DFT results

| compound | space group | system | functional | remark | result |
|---|---|---|---|---|---|
| CaBi2Se4 | R-3m | holes | r²SCAN + SOC | The undoped crystal's own electrons and holes change the coefficient by 10 μV/K or more up to 10¹⁸ per cm³ at 600 K and up to 10¹⁹ at 900 K, and the second set's often at heavier doping and lower temperature too. Those values, of which some even have their sign reversed, hang on the gap, and on giving electrons and holes the same relaxation time. r2SCAN usually makes a gap too narrow. HSE06 gives these bands a gap of 0.58 eV | Seebeck coefficient at 900 K and a carrier concentration of 1e+18 cm⁻³ -75 μV K⁻¹; Seebeck coefficient at 900 K and a carrier concentration of 1e+21 cm⁻³ 94 μV K⁻¹ |
| Ir5Hf3B2 | P4/mbm, no. 127 | positive charge carriers (holes) | HSE06 + SOC | - | Seebeck coefficient at 900 K and a carrier concentration of 1e+18 cm⁻³ -3 μV K⁻¹; Seebeck coefficient at 900 K and a carrier concentration of 1e+19 cm⁻³ -3 μV K⁻¹; Seebeck coefficient at 900 K and a carrier concentration of 1e+20 cm⁻³ -3 μV K⁻¹ |
| Ta4Sr5O15 | P-3c1, no. 165 | positive charge carriers (holes) | r²SCAN + SOC | The holes are so heavy that they may hop rather than move in bands, which the calculation assumes | Seebeck coefficient at 900 K and a carrier concentration of 1e+18 cm⁻³ 881 μV K⁻¹; Seebeck coefficient at 900 K and a carrier concentration of 1e+19 cm⁻³ 683 μV K⁻¹; Seebeck coefficient at 900 K and a carrier concentration of 1e+20 cm⁻³ 484 μV K⁻¹; Seebeck coefficient at 900 K and a carrier concentration of 1e+21 cm⁻³ 286 μV K⁻¹ |
| Zr2InC MAX phase | P63/mmc | electrons | HSE06 + SOC | - | Seebeck coefficient at 900 K and a carrier concentration of 1e+21 cm⁻³ 6 μV K⁻¹ |
| ordered Sn0.5Ge0.5Te | R3m, no. 160 | positive charge carriers (holes) | r²SCAN + SOC | The undoped crystal's own electrons and holes change the coefficient by 10 μV/K or more up to 10¹⁹ per cm³ at 300 K, up to 10²⁰ at 600 K and up to 10²⁰ at 900 K, and the second set's often at heavier doping and lower temperature too. Those values, of which some even have their sign reversed, hang on the overlap, and on giving electrons and holes the same relaxation time. r2SCAN can close a real gap. HSE06 gives these bands a gap of 0.05 eV | Seebeck coefficient at 900 K and a carrier concentration of 1e+20 cm⁻³ 3 μV K⁻¹ |
| TiRuRhGa | F-43m | holes | HSE06 + SOC | - | Seebeck coefficient at 900 K and a carrier concentration of 1e+18 cm⁻³ 20 μV K⁻¹; Seebeck coefficient at 900 K and a carrier concentration of 1e+19 cm⁻³ 31 μV K⁻¹; Seebeck coefficient at 900 K and a carrier concentration of 1e+20 cm⁻³ 96 μV K⁻¹ |
| ZnSiP | C2/m, no. 12 | positive charge carriers (holes) | HSE06 + SOC | - | Seebeck coefficient at 900 K and a carrier concentration of 1e+18 cm⁻³ -16 μV K⁻¹ |
| Pb2Bi2Se5 | P-3m1 | holes | r²SCAN + SOC | The undoped crystal's own electrons and holes change the coefficient by 10 μV/K or more up to 10¹⁸ per cm³ at 300 K, up to 10¹⁹ at 600 K and up to 10²⁰ at 900 K, and the second set's often at heavier doping and lower temperature too. Those values hang on the gap, and on giving electrons and holes the same relaxation time. r2SCAN usually makes a gap too narrow. HSE06 gives these bands a gap of 0.30 eV | Seebeck coefficient at 900 K and a carrier concentration of 1e+18 cm⁻³ 68 μV K⁻¹; Seebeck coefficient at 900 K and a carrier concentration of 1e+19 cm⁻³ 150 μV K⁻¹; Seebeck coefficient at 900 K and a carrier concentration of 1e+21 cm⁻³ 138 μV K⁻¹ |
| Cu2SrO2 | I4_1/amd, no. 141 | n-type conduction | HSE06 + SOC | - | Seebeck coefficient at 900 K and a carrier concentration of 1e+18 cm⁻³ -595 μV K⁻¹; Seebeck coefficient at 900 K and a carrier concentration of 1e+19 cm⁻³ -400 μV K⁻¹; Seebeck coefficient at 900 K and a carrier concentration of 1e+20 cm⁻³ -231 μV K⁻¹; Seebeck coefficient at 900 K and a carrier concentration of 1e+21 cm⁻³ -119 μV K⁻¹ |
| Hg2GeSiAs4 | I-4 | electrons | HSE06 + SOC | - | Seebeck coefficient at 900 K and a carrier concentration of 1e+18 cm⁻³ -97 μV K⁻¹; Seebeck coefficient at 900 K and a carrier concentration of 1e+19 cm⁻³ -90 μV K⁻¹ |
| Nd2O4 | C2/m, no. 12 | positive charge carriers (holes) | hybrid DFT (HSE06) | - | Seebeck coefficient at 900 K and a carrier concentration of 1e+18 cm⁻³ 823 μV K⁻¹; Seebeck coefficient at 900 K and a carrier concentration of 1e+19 cm⁻³ 624 μV K⁻¹; Seebeck coefficient at 900 K and a carrier concentration of 1e+20 cm⁻³ 427 μV K⁻¹; Seebeck coefficient at 900 K and a carrier concentration of 1e+21 cm⁻³ 237 μV K⁻¹ |
| In2Ag2GeSe6 | Cc, no. 9 | positive charge carriers (holes) | r²SCAN + SOC | The undoped crystal's own electrons and holes change the coefficient by 10 μV/K or more up to 10¹⁹ per cm³ at 900 K, and the second set's often at heavier doping and lower temperature too. Those values, of which some even have their sign reversed, hang on the gap, and on giving electrons and holes the same relaxation time. r2SCAN usually makes a gap too narrow. HSE06 gives these bands a gap of 1.34 eV | Seebeck coefficient at 900 K and a carrier concentration of 1e+18 cm⁻³ -43 μV K⁻¹ |
| BaNi2S4 | P21/m | holes | HSE06 + SOC | - | Seebeck coefficient at 900 K and a carrier concentration of 1e+18 cm⁻³ 761 μV K⁻¹; Seebeck coefficient at 900 K and a carrier concentration of 1e+19 cm⁻³ 562 μV K⁻¹; Seebeck coefficient at 900 K and a carrier concentration of 1e+20 cm⁻³ 365 μV K⁻¹; Seebeck coefficient at 900 K and a carrier concentration of 1e+21 cm⁻³ 177 μV K⁻¹ |
| hexagonal GeSb2Te4 | - | positive charge carriers (holes) | r²SCAN + SOC | The undoped crystal's own electrons and holes change the coefficient by 10 μV/K or more up to 10¹⁸ per cm³ at 300 K, up to 10¹⁹ at 600 K and up to 10²⁰ at 900 K, and the second set's often at heavier doping and lower temperature too. Those values hang on the gap, and on giving electrons and holes the same relaxation time. r2SCAN usually makes a gap too narrow. HSE06 gives these bands a gap of 0.21 eV | Seebeck coefficient at 900 K and a carrier concentration of 1e+18 cm⁻³ 43 μV K⁻¹ |
| Sn3Bi2Te2S4 | R-3m, no. 166 | n-type conduction | r²SCAN + SOC | The undoped crystal's own electrons and holes change the coefficient by 10 μV/K or more up to 10¹⁹ per cm³ at 300 K, up to 10¹⁹ at 600 K and up to 10²⁰ at 900 K, and the second set's often at heavier doping and lower temperature too. Those values, of which some even have their sign reversed, hang on the gap, and on giving electrons and holes the same relaxation time. r2SCAN usually makes a gap too narrow. HSE06 gives these bands a gap of 0.12 eV | Seebeck coefficient at 900 K and a carrier concentration of 1e+19 cm⁻³ 11 μV K⁻¹ |
| Bi2Te3 | C2/m, no. 12 | n-type conduction | HSE06 + SOC | - | Seebeck coefficient at 900 K and a carrier concentration of 1e+21 cm⁻³ -50 μV K⁻¹ |
| CaAl12O19 | P63/mmc | electrons | HSE06 + SOC | - | Seebeck coefficient at 900 K and a carrier concentration of 1e+18 cm⁻³ -526 μV K⁻¹; Seebeck coefficient at 900 K and a carrier concentration of 1e+19 cm⁻³ -329 μV K⁻¹; Seebeck coefficient at 900 K and a carrier concentration of 1e+20 cm⁻³ -148 μV K⁻¹ |
| SiC | P6_3mc, no. 186 | positive charge carriers (holes) | r²SCAN + SOC | - | Seebeck coefficient at 900 K and a carrier concentration of 1e+19 cm⁻³ 544 μV K⁻¹; Seebeck coefficient at 900 K and a carrier concentration of 1e+20 cm⁻³ 347 μV K⁻¹; Seebeck coefficient at 900 K and a carrier concentration of 1e+21 cm⁻³ 162 μV K⁻¹ |
| Bi2CaO5 | Cmcm, no. 63 | positive charge carriers (holes) | HSE06 + SOC | - | Seebeck coefficient at 900 K and a carrier concentration of 1e+18 cm⁻³ -5 μV K⁻¹; Seebeck coefficient at 900 K and a carrier concentration of 1e+19 cm⁻³ -5 μV K⁻¹; Seebeck coefficient at 900 K and a carrier concentration of 1e+20 cm⁻³ -5 μV K⁻¹; Seebeck coefficient at 900 K and a carrier concentration of 1e+21 cm⁻³ -9 μV K⁻¹ |
| Nb3YS6 | P6_3/mcm, no. 193 | n-type conduction | HSE06 + SOC | - | Seebeck coefficient at 900 K and a carrier concentration of 1e+21 cm⁻³ -90 μV K⁻¹ |
| Bi4As2S3 | P-3m1, no. 164 | n-type conduction | r²SCAN + SOC | The undoped crystal's own electrons and holes change the coefficient by 10 μV/K or more up to 10¹⁹ per cm³ at 300 K, up to 10²⁰ at 600 K and up to 10²⁰ at 900 K, and the second set's often at heavier doping and lower temperature too. Those values, of which some even have their sign reversed, hang on the gap, and on giving electrons and holes the same relaxation time. r2SCAN usually makes a gap too narrow. HSE06 gives these bands a gap of 0.10 eV | Seebeck coefficient at 900 K and a carrier concentration of 1e+18 cm⁻³ 26 μV K⁻¹; Seebeck coefficient at 900 K and a carrier concentration of 1e+19 cm⁻³ 16 μV K⁻¹ |
| Pd3SrO4 | Pm-3n, no. 223 | positive charge carriers (holes) | HSE06 + SOC | - | Seebeck coefficient at 900 K and a carrier concentration of 1e+18 cm⁻³ -48 μV K⁻¹; Seebeck coefficient at 900 K and a carrier concentration of 1e+19 cm⁻³ -4 μV K⁻¹; Seebeck coefficient at 900 K and a carrier concentration of 1e+20 cm⁻³ 275 μV K⁻¹; Seebeck coefficient at 900 K and a carrier concentration of 1e+21 cm⁻³ 204 μV K⁻¹ |
| Sr3SbBO3 | P63/mmc | electrons | HSE06 + SOC | - | Seebeck coefficient at 900 K and a carrier concentration of 1e+18 cm⁻³ -728 μV K⁻¹; Seebeck coefficient at 900 K and a carrier concentration of 1e+19 cm⁻³ -529 μV K⁻¹; Seebeck coefficient at 900 K and a carrier concentration of 1e+20 cm⁻³ -333 μV K⁻¹; Seebeck coefficient at 900 K and a carrier concentration of 1e+21 cm⁻³ -152 μV K⁻¹ |
| Co3InSnS2 | R-3m | electrons | HSE06 + SOC | - | Seebeck coefficient at 900 K and a carrier concentration of 1e+19 cm⁻³ 26 μV K⁻¹ |
| pyrochlore Hf2La2O7 | Fd-3m, no. 227 | n-type conduction | HSE06 + SOC | - | Seebeck coefficient at 900 K and a carrier concentration of 1e+18 cm⁻³ -810 μV K⁻¹; Seebeck coefficient at 900 K and a carrier concentration of 1e+19 cm⁻³ -611 μV K⁻¹; Seebeck coefficient at 900 K and a carrier concentration of 1e+20 cm⁻³ -413 μV K⁻¹; Seebeck coefficient at 900 K and a carrier concentration of 1e+21 cm⁻³ -214 μV K⁻¹ |
| Rh8Sr3B6 | Fmmm, no. 69 | n-type conduction | r²SCAN + SOC | The undoped crystal's own electrons and holes change the coefficient by 10 μV/K or more up to 10²¹ per cm³ at 300 K, up to 10²¹ at 600 K and up to 10²¹ at 900 K, and the second set's often at heavier doping and lower temperature too. Those values, of which some even have their sign reversed, hang on the overlap, and on giving electrons and holes the same relaxation time. r2SCAN can close a real gap | Seebeck coefficient at 900 K and a carrier concentration of 1e+18 cm⁻³ 3 μV K⁻¹; Seebeck coefficient at 900 K and a carrier concentration of 1e+19 cm⁻³ 3 μV K⁻¹ |
| SiAs4Te7 | P-3m1 | holes | HSE06 + SOC | - | Seebeck coefficient at 900 K and a carrier concentration of 1e+20 cm⁻³ 104 μV K⁻¹ |
| RuFeTe4 | P2/m, no. 10 | n-type conduction | HSE06 + SOC | - | Seebeck coefficient at 900 K and a carrier concentration of 1e+18 cm⁻³ -456 μV K⁻¹; Seebeck coefficient at 900 K and a carrier concentration of 1e+19 cm⁻³ -562 μV K⁻¹; Seebeck coefficient at 900 K and a carrier concentration of 1e+20 cm⁻³ -371 μV K⁻¹; Seebeck coefficient at 900 K and a carrier concentration of 1e+21 cm⁻³ -188 μV K⁻¹ |
| ordered PbZr0.8Ti0.2O3 | Cm, no. 8 | n-type conduction | HSE06 + SOC | - | Seebeck coefficient at 900 K and a carrier concentration of 1e+18 cm⁻³ -626 μV K⁻¹; Seebeck coefficient at 900 K and a carrier concentration of 1e+19 cm⁻³ -428 μV K⁻¹; Seebeck coefficient at 900 K and a carrier concentration of 1e+20 cm⁻³ -235 μV K⁻¹; Seebeck coefficient at 900 K and a carrier concentration of 1e+21 cm⁻³ -81 μV K⁻¹ |
| ZnO | P6_3mc, no. 186 | positive charge carriers (holes) | HSE06 + SOC | - | Seebeck coefficient at 900 K and a carrier concentration of 1e+18 cm⁻³ 802 μV K⁻¹; Seebeck coefficient at 900 K and a carrier concentration of 1e+19 cm⁻³ 603 μV K⁻¹; Seebeck coefficient at 900 K and a carrier concentration of 1e+20 cm⁻³ 406 μV K⁻¹; Seebeck coefficient at 900 K and a carrier concentration of 1e+21 cm⁻³ 216 μV K⁻¹ |
| InSb2Se | C2/m, no. 12 | positive charge carriers (holes) | r²SCAN + SOC | The undoped crystal's own electrons and holes change the coefficient by 10 μV/K or more up to 10¹⁹ per cm³ at 300 K, up to 10²⁰ at 600 K and up to 10²⁰ at 900 K, and the second set's often at heavier doping and lower temperature too. Those values hang on the overlap, and on giving electrons and holes the same relaxation time. r2SCAN can close a real gap. HSE06 gives these bands a gap of 0.17 eV | Seebeck coefficient at 900 K and a carrier concentration of 1e+18 cm⁻³ 16 μV K⁻¹ |
| NiTaB2 | Pnma, no. 62 | n-type conduction | r²SCAN + SOC | The undoped crystal's own electrons and holes change the coefficient by 10 μV/K or more up to 10²¹ per cm³ at 300 K, up to 10²¹ at 600 K and up to 10²¹ at 900 K, and the second set's often at heavier doping and lower temperature too. Those values, of which some even have their sign reversed, hang on the overlap, and on giving electrons and holes the same relaxation time. r2SCAN can close a real gap. HSE06 gives these bands no gap | Seebeck coefficient at 900 K and a carrier concentration of 1e+18 cm⁻³ 2 μV K⁻¹; Seebeck coefficient at 900 K and a carrier concentration of 1e+19 cm⁻³ 2 μV K⁻¹ |